When CrCu₅ (space group P4/mmm) is calculated with mBEEF (remark: not the ground state; doubtful), the density of states within about 0.2 eV of the Fermi level is 0.535 states/eV per atom. When Au5Zn4Ge (space group P4/mmm) is calculated with HISS, the density of states within about 0.2 eV of the Fermi level is 0.185 states/eV per atom. We ran DFT-PBEsol on GdCuGe (space group P63/mmc) and found that its density of states within about 0.2 eV of the Fermi level is 0.271 states/eV per atom, its spin polarisation near the Fermi level is 52.14 % and its largest spin moment on one atom is 6.803 μB. We ran rev-vdW-DF2 on Al₂CaSb (space group P4/mmm) (in the CaIn₂Sb lattice) and found that its density of states within about 0.2 eV of the Fermi level is 0.477 states/eV per atom. When AgAl₂Ni (space group Fm-3m) is calculated with SCAN, the density of states within about 0.2 eV of the Fermi level is 0.217 states/eV per atom and the mean Fermi velocity is 11.33 10⁵ m/s. When Hf₅Pt₃ (space group P4/mmm) is calculated with DFT (LDA), the density of states within about 0.2 eV of the Fermi level is 0.645 states/eV per atom. We ran DFT-r2SCAN on LiPt₈ (space group I4/mmm) and found that its density of states within about 0.2 eV of the Fermi level is 0.895 states/eV per atom, its shear modulus (Hill average) is 93.31 GPa, its Young's modulus (Hill average) is 248.1 GPa, its elastic constant C11 is 379.6 GPa, its elastic constant C12 is 150.3 GPa and its elastic constant C13 is 197.6 GPa. When Ti3WCo2Ge3 (space group Amm2) is calculated with DFT-PBEsol, the density of states within about 0.2 eV of the Fermi level is 0.617 states/eV per atom.